DFT results

Compound & Case & Theory & Remark & Result \\
\hline
substitutional N at the O site in a-InGaZnO with In:Ga:Zn = 2:1:3 & O position, pre-defect bond distances (Å): 1.86 (Ga), 1.99 (Zn), 2.07 (Zn), 2.24 (In) & HSE06 (relaxed in HSE06) & a learned potential made the glass; not checked against measurements, and a related check on crystals missed; one site in one model & effective correlation energy U -0.58 eV \\
O vacancy near the interface of Hf₀.₅Zr₀.₅O₂/SiO₂ on the (001) surface of Si & 0.4 Å into the amorphous SiO2 from interface 3, the second interface of SiO2 with Hf0.5Zr0.5O2, at a site bonded to 1 Hf + 1 Si + 1 Zr & HSE & one site in one model; not converged with the cell's size; this method missed its lab check & effective correlation energy U (charge +1) -2.10 eV \\
molecular O₂ interstitial defect in low-density a-InGaZnO₄ (5.24 g/cc) & site: beside a void, form at q = 0: triplet O₂, metal bonds: none on either O & HSE & a learned potential made the glass; not checked against measurements, and a related check on crystals missed; one site in one model; includes a lasting rearrangement of the glass & effective correlation energy U 0.28 eV \\
oxygen interstitial (O_i) in a-In-Ga-Zn-O with In:Ga:Zn = 1:3:2 & site with a peroxo group for q = 0, binding Ga (1.89 Å) and In (2.13 Å) through one O, Ga (1.93 Å) and In (2.55 Å) through the other & HSE06 (relaxed in HSE06) & a learned potential made the glass; not checked against measurements, and a related check on crystals missed; one site in one model & effective correlation energy U -1.03 eV \\
H_i near the a-Al₂O₃/a-InGaZn₄O₇ interface & d = 2.2 Å from interface 1 into a-InGaZn₄O₇, bonding: 1 O (q = +1), 2 Ga (q = -1) & HSE & one site in one model; this method missed its lab check & effective correlation energy U (charge 0) -3.95 eV \\
near-interface oxygen vacancy in a-ZrO₂/a-SiO₂ & interface 1, depth 3.1 Å into a-SiO₂, 2 silicon neighbors & HSE & one site in one model; this method missed its lab check & effective correlation energy U (charge +1) -0.92 eV \\
vacant N site near the junction of Si₂N₂O with the (001) surface of Si & interface 2, depth 3.2 Å into a-Si₂N₂O, 3 silicon neighbors & r²SCAN & one site in one model; the same calculation in HSE06 missed its lab check & effective correlation energy U (charge 0) -0.19 eV \\
interstitial H in the Si₃N₄/Si(001) interface region & 0.3 Å into the Si from interface 2, bonded to 1 N at charge +1, bonded to 1 N at charge -1 & HSE & one site in one model; the H stays a proton, with its electrons on the stack's own atoms; this method missed its lab check & effective correlation energy U (charge 0) 0.35 eV \\